| Formula | Case | Theory | Remark | Result |
|---|---|---|---|---|
| a-InZnO (In:Zn = 2:1) | In atom (bonded to 6 O at 2.14 to 2.25 Å), pristine, quenched model 7 | DFT (r2SCAN) | such values missed their lab check, which had only other elements; a learned potential made the glass | ¹¹⁵In quadrupolar coupling constant C_Q 143 MHz; quadrupolar asymmetry 0.64 |
| amorphous In-Zn oxide (In:Zn = 5:1) | In atom (bonded to 5 O; 3.82 Å from the defect) at interstitial H (charge +1; as a hydroxyl; nearest metals Zn at 2.5 Å, In at 2.6 Å, In at 2.7 Å, In at 2.9 Å and In at 3.1 Å) | LAK on r2SCAN geometries | such values missed their lab check, which had only other elements; a learned potential made the glass | ¹¹⁵In quadrupolar coupling constant C_Q 158 MHz |
| In-Ga-Zn oxide (amorphous, 1:1:4 metal atomic ratio) | In atom (bonded to 4 O at 2.01 to 2.17 Å), pristine, quenched model 6 | DFT (r2SCAN) | such values missed their lab check, which had only other elements; a learned potential made the glass | ¹¹⁵In quadrupolar coupling constant C_Q 280 MHz; quadrupolar asymmetry 0.42 |
| a-InGaO (In:Ga = 1:1) | In atom (bonded to 5 O; 3.96 Å from the defect) at an O vacancy with one H 3.7 Å away (charge -1; as H on metal; the missing O was bonded to 1 In and 2 Ga; the metals nearest to the vacant site are In at 1.5 Å, In at 2.0 Å, In at 2.4 Å, In at 3.3 Å and Ga at 3.3 Å) | DFT (r2SCAN) | such values missed their lab check, which had only other elements; a learned potential made the glass; it may ionize in a larger cell; metals trap two of the electrons, and in HSE06 such forms are almost never as stable as charge +1; the sign means little, as η is near 1 | ¹¹⁵In quadrupolar coupling constant C_Q 321 MHz; quadrupolar asymmetry 0.92 |
| amorphous In-Ga-Zn oxide (In:Ga:Zn = 3:2:1) | In atom (bonded to 5 O; to 6 O without the defect; 2.57 Å from the defect) at an O vacancy holding one H (charge +1; as H on metal; the missing O was bonded to 2 In and 2 Ga; nearest metals Ga at 1.8 Å, Ga at 2.1 Å, In at 2.5 Å, In at 2.6 Å and In at 3.6 Å) | HSE06 on r2SCAN geometries | such values missed their lab check, which had only other elements; a learned potential made the glass | ¹¹⁵In quadrupolar coupling constant C_Q 370 MHz |
| In-Ga-Zn oxide (amorphous, 4:1:1 metal atomic ratio) | In atom (bonded to 5 O; 3.08 Å from the defect) at an O vacancy holding one H (charge +1; as H on metal; the missing O was bonded to 3 In; nearest metals In at 2.1 Å, In at 2.3 Å, In at 2.5 Å, In at 3.1 Å and In at 3.2 Å) | HSE06 on r2SCAN geometries | such values missed their lab check, which had only other elements; a learned potential made the glass | ¹¹⁵In quadrupolar coupling constant C_Q 341 MHz |
| a-InGaO (In:Ga = 2:1) | In atom (bonded to 5 O; 2.92 Å from the defect) at interstitial H (charge -1; as H on metal; nearest metals Ga at 1.6 Å, In at 2.3 Å, In at 2.9 Å, In at 3.5 Å and In at 3.6 Å) | LAK on r2SCAN geometries | such values missed their lab check, which had only other elements; a learned potential made the glass; usually not the lowest form at this charge; includes a lasting rearrangement of the glass | ¹¹⁵In quadrupolar coupling constant C_Q -211 MHz |
| a-InZnO (In:Zn = 1:2) | In atom (bonded to 5 O; 3.11 Å from the defect) at interstitial H (charge -1; as a hydroxyl; nearest metals Zn at 2.5 Å, In at 2.8 Å, Zn at 2.9 Å, Zn at 3.1 Å and In at 3.1 Å) | DFT (r2SCAN) | such values missed their lab check, which had only other elements; a learned potential made the glass; it may ionize in a larger cell; metals trap two of the electrons, and in HSE06 such forms are almost never as stable as charge +1 | ¹¹⁵In quadrupolar coupling constant C_Q 81 MHz; quadrupolar asymmetry 0.54 |
| In-Ga-Zn oxide (amorphous, 5:1:3 metal atomic ratio) | In atom (bonded to 6 O at 2.02 to 2.55 Å), pristine, quenched model 5 | DFT (r2SCAN) | such values missed their lab check, which had only other elements; a learned potential made the glass | ¹¹⁵In quadrupolar coupling constant C_Q -200 MHz; quadrupolar asymmetry 0.26 |
| In-Ga-Zn oxide (amorphous, 4:2:3 metal atomic ratio) | In atom (bonded to 6 O; 3.64 Å from the defect) at an O vacancy holding one H (charge -1; as H on metal; the missing O was bonded to 3 In and 1 Zn; nearest metals In at 2.0 Å, In at 2.0 Å, Zn at 2.3 Å, In at 2.7 Å and Zn at 3.2 Å) | DFT (r2SCAN) | such values missed their lab check, which had only other elements; a learned potential made the glass; it may ionize in a larger cell; metals trap two of the electrons, and in HSE06 such forms are almost never as stable as charge +1 | ¹¹⁵In quadrupolar coupling constant C_Q 212 MHz; quadrupolar asymmetry 0.59 |
| In-Ga-Zn oxide (amorphous, 2:3:1 metal atomic ratio) | In atom (bonded to 6 O at 2.14 to 2.43 Å), pristine, quenched model 5 | DFT (r2SCAN) | such values missed their lab check, which had only other elements; a learned potential made the glass | ¹¹⁵In quadrupolar coupling constant C_Q 214 MHz; quadrupolar asymmetry 0.22 |
| amorphous In-Ga-Zn oxide (In:Ga:Zn = 10:1:1) | In atom (bonded to 5 O and 1 H; to 6 O without the defect; 2.17 Å from the defect) at an O vacancy holding two H (charge 0; as two H on metals; the missing O was bonded to 3 In and 1 Ga; nearest metals Ga at 1.8 Å, In at 2.3 Å, In at 2.4 Å, In at 2.5 Å and In at 3.6 Å) | DFT (r2SCAN) | such values missed their lab check, which had only other elements; a learned potential made the glass; includes a lasting rearrangement of the glass | ¹¹⁵In quadrupolar coupling constant C_Q -178 MHz; quadrupolar asymmetry 0.86 |
| melt-quenched amorphous InGaZnO4 (quench rate 3 K/ps) | In atom (bonded to 5 O and 1 H; to 6 O without the defect; 1.96 Å from the defect) at an O vacancy with one H 4.4 Å away (charge +1; as H on metal; the missing O was bonded to 2 Ga and 1 Zn; the metals nearest to the vacant site are Ga at 1.8 Å, Ga at 2.0 Å, Zn at 2.7 Å, Zn at 2.9 Å and Zn at 3.2 Å) | LAK on r2SCAN geometries | such values missed their lab check, which had only other elements; a learned potential made the glass | ¹¹⁵In quadrupolar coupling constant C_Q -154 MHz |
| amorphous In-Zn oxide (In:Zn = 1:5) | In atom (bonded to 6 O; 3.47 Å from the defect) at an O vacancy holding one H (charge -1; as H on metal; the missing O was bonded to 1 In and 3 Zn; nearest metals Zn at 1.7 Å, Zn at 1.9 Å, In at 2.1 Å, Zn at 2.6 Å and Zn at 2.9 Å) | LAK on r2SCAN geometries | such values missed their lab check, which had only other elements; a learned potential made the glass; it may ionize in a larger cell; metals trap two of the electrons, and in HSE06 such forms are almost never as stable as charge +1 | ¹¹⁵In quadrupolar coupling constant C_Q 209 MHz |
| a-InZnO (In:Zn = 1:1) | In atom (bonded to 5 O and 1 H; to 5 O without the defect; 2.02 Å from the defect) at interstitial H (charge -1; as H on metal; nearest metals Zn at 1.6 Å, In at 2.0 Å, Zn at 2.4 Å, Zn at 2.7 Å and Zn at 3.1 Å) | LAK on r2SCAN geometries | such values missed their lab check, which had only other elements; a learned potential made the glass; usually not the lowest form at this charge; includes a lasting rearrangement of the glass | ¹¹⁵In quadrupolar coupling constant C_Q 241 MHz |
| amorphous In-Ga oxide (In:Ga = 3:1) | In atom (bonded to 7 O; to 6 O without the defect; 3.82 Å from the defect) at an O vacancy holding two H (charge 0; as two H on metals; the missing O was bonded to 2 In and 2 Ga; nearest metals Ga at 1.8 Å, In at 2.3 Å, Ga at 2.5 Å, In at 2.6 Å and Ga at 3.5 Å) | DFT (r2SCAN) | such values missed their lab check, which had only other elements; a learned potential made the glass | ¹¹⁵In quadrupolar coupling constant C_Q -221 MHz; quadrupolar asymmetry 0.33 |
| In-Ga-Zn oxide (amorphous, 3:1:2 metal atomic ratio) | In atom (bonded to 6 O; 3.12 Å from the defect) at an O vacancy with one H 3.6 Å away (charge -1; as H on metal; the missing O was bonded to 3 In and 1 Ga; the metals nearest to the vacant site are Zn at 1.5 Å, Ga at 1.6 Å, In at 2.5 Å, Zn at 2.8 Å and Zn at 3.5 Å) | LAK on r2SCAN geometries | such values missed their lab check, which had only other elements; a learned potential made the glass; it may ionize in a larger cell; metals trap two of the electrons, and in HSE06 such forms are almost never as stable as charge +1 | ¹¹⁵In quadrupolar coupling constant C_Q 125 MHz |
| In-Ga-Zn oxide (amorphous, 2:1:1 metal atomic ratio) | In atom (bonded to 5 O; 3.96 Å from the defect) at an O vacancy holding one H (charge -1; as H on metal; the missing O was bonded to 1 In, 1 Ga and 1 Zn; nearest metals Ga at 1.5 Å, In at 1.9 Å, Zn at 2.4 Å, Ga at 3.4 Å and Ga at 3.6 Å) | HSE06 on r2SCAN geometries | such values missed their lab check, which had only other elements; a learned potential made the glass; it may ionize in a larger cell; metals trap two of the electrons, and in HSE06 such forms are almost never as stable as charge +1 | ¹¹⁵In quadrupolar coupling constant C_Q 130 MHz |
| In-Ga-Zn oxide (amorphous, 2:1:2 metal atomic ratio) | In atom (bonded to 5 O; 3.76 Å from the defect) at an O vacancy holding one H (charge -1; as H on metal; the missing O was bonded to 2 In and 2 Zn; nearest metals In at 2.0 Å, Zn at 2.0 Å, In at 2.1 Å, Zn at 2.3 Å and Ga at 3.4 Å) | LAK on r2SCAN geometries | such values missed their lab check, which had only other elements; a learned potential made the glass; it may ionize in a larger cell; metals trap two of the electrons, and in HSE06 such forms are almost never as stable as charge +1 | ¹¹⁵In quadrupolar coupling constant C_Q 322 MHz |
| In-Ga-Zn oxide (amorphous, 3:1:1 metal atomic ratio) | In atom (bonded to 5 O; 3.24 Å from the defect) at an O vacancy holding one H (charge +1; as H on metal; the missing O was bonded to 2 In and 1 Ga; nearest metals Ga at 1.8 Å, In at 2.1 Å, In at 2.6 Å, In at 3.2 Å and In at 3.7 Å) | DFT (r2SCAN) | such values missed their lab check, which had only other elements; a learned potential made the glass | ¹¹⁵In quadrupolar coupling constant C_Q -162 MHz; quadrupolar asymmetry 0.81 |
| In-Ga-Zn oxide (amorphous, 1:4:1 metal atomic ratio) | In atom (with a share of the trapped electrons; neighbours O at 2.07, 2.19, 2.24 and 2.32 Å; nearest metal Ga at 2.61 Å; 3.93 Å from the defect) at interstitial H (charge -1; as a hydroxyl; nearest metals Ga at 2.3 Å, Ga at 2.4 Å, Ga at 2.6 Å, Ga at 2.7 Å and Ga at 2.8 Å) | HSE06 on r2SCAN geometries | such values missed their lab check, which had only other elements; a learned potential made the glass; metals trap two of the electrons, and in HSE06 such forms are almost never as stable as charge +1; includes a lasting rearrangement of the glass | ¹¹⁵In quadrupolar coupling constant C_Q 236 MHz; quadrupolar asymmetry 0.86 |
| amorphous In-Ga-Zn oxide (In:Ga:Zn = 2:1:3) | In atom (neighbours O at 2.03, 2.05, 2.07 and 2.12 Å; nearest metal In at 3.11 Å; 2.44 Å from the defect) at an O vacancy (charge +2; the missing O was bonded to 2 In and 1 Zn; nearest metals Zn at 2.1 Å, In at 2.4 Å, In at 2.8 Å, Zn at 3.1 Å and Zn at 3.1 Å) | HSE06 on r2SCAN geometries | such values missed their lab check, which had only other elements; a learned potential made the glass; includes a lasting rearrangement of the glass | ¹¹⁵In quadrupolar coupling constant C_Q -306 MHz; quadrupolar asymmetry 0.39 |
| amorphous In-Ga oxide (In:Ga = 1:2) | In atom (bonded to 5 O at 2.09 to 2.24 Å), defect-free, quenched sample 5 | HSE06 on r2SCAN geometries | such values missed their lab check, which had only other elements; a learned potential made the glass | ¹¹⁵In quadrupolar coupling constant C_Q 343 MHz |
| non-crystalline In2O3 | In atom (bonded to 5 O and 1 H; to 5 O without the defect; 2.02 Å from the defect) at an O vacancy holding one H (charge +1; as H on metal; the missing O was bonded to 4 In; nearest metals In at 2.3 Å, In at 2.4 Å, In at 2.5 Å, In at 2.5 Å and In at 3.0 Å) | HSE06 on r2SCAN geometries | such values missed their lab check, which had only other elements; a learned potential made the glass; the sign means little, as η is near 1 | ¹¹⁵In quadrupolar coupling constant C_Q -101 MHz |
| a-InGaO (In:Ga = 1:5) | In atom (neighbours O at 2.02, 2.08, 2.18 and 2.49 Å; H at 1.78 Å; nearest metal In at 3.12 Å; 1.78 Å from the defect) at interstitial H (charge -1; as H on metal; nearest metals In at 1.8 Å, In at 2.0 Å, Ga at 2.8 Å, Ga at 2.8 Å and In at 3.2 Å) | HSE06 on r2SCAN geometries | such values missed their lab check, which had only other elements; a learned potential made the glass; usually not the lowest form at this charge; includes a lasting rearrangement of the glass | ¹¹⁵In quadrupolar coupling constant C_Q -369 MHz; quadrupolar asymmetry 0.28 |